Formula & Space group & Case & Functional & Quadrupole coupling eQVzz/h of ²⁷Al [MHz] & Net spin on the atom (in its Voronoi cell) [electrons] \\
\hline
α-Al2O3 & R-3c & P on O's site, charge 0, spin 1/2, about C2 symmetry, nucleus: Al with 5 O at 1.79 to 2.14 Å and 1 P at 2.24 Å, 2.24 Å from the atom with the most spin, mean of 2 alike & DD-PBE0 on HSE06 geometries & -12.1 & 0.043 \\
wurtzite AlN & P63mc & Mg on Al's site, charge 0, spin 1/2, about C3v symmetry, nucleus: Al with 4 N at 1.89 to 1.90 Å, 2.87 Å from the atom with the most spin & DD-PBE0 on HSE06 geometries & 1.22 & -0.004 \\